1. baddeleyite (ZrO$_{2}$), Cl$_\text{O}$ defect, charge +3, on the O site with 3 Zr at 2.05 to 2.16 Å, atom: Cl with 2 O at 1.80 to 2.10 Å and 5 Zr at 2.50 to 3.30 Å, part of the defect: r2SCAN ΔSCF (remark: such values missed their lab check, which had only other elements; metastable, as the same atoms form a lower defect) Cl 2p core-level binding energy shift relative to substitutional Cl on the O site in charge state +1 2.20 eV, Cl 2p initial-state CLS vs. Cl_O (q = +1) 2.75 eV, core-hole screening contribution to the Cl 2p binding-energy shift with respect to substitutional Cl_O with charge +1 -0.55 eV
2. monoclinic Ga$_{2}$O$_{3}$, Ca$_\text{Ga}$–Cl$_\text{O}$, charge 0, on the Ga site with 6 O at 1.94 to 2.07 Å and the O site with 3 Ga at 1.84 to 1.94 Å, atom: Cl with 2 Ga at 2.24 to 2.39 Å, 1 Ca at 2.55 Å and 3 O at 2.74 to 2.85 Å, part of the defect: r2SCAN ΔSCF (remark: such values missed their lab check, which had only other elements) Cl 2p core-level binding energy shift relative to substitutional Cl on the O site in charge state +1 -0.49 eV, Cl 2p initial-state CLS vs. Cl_O (q = +1) -0.61 eV, core-hole screening contribution to the Cl 2p binding-energy shift with respect to substitutional Cl_O with charge +1 0.12 eV
3. 4H-SiC (space group P63mc), Cl on C's site next to Si on C's site, 4H polytype, charge +1, on the C site with 4 Si at 1.88 to 1.90 Å and the C site with 4 Si at 1.89 Å, atom: Cl with 4 Si at 2.23 to 2.65 Å, part of the defect: r2SCAN ΔSCF (remark: such values missed their lab check, which had only other elements) Cl 2p core-level binding energy shift relative to substitutional Cl on the C site in charge state +3 -1.21 eV, Cl 2p initial-state CLS vs. Cl_C (q = +3) -1.18 eV, core-hole screening contribution to the Cl 2p binding-energy shift with respect to substitutional Cl_C with charge +3 -0.03 eV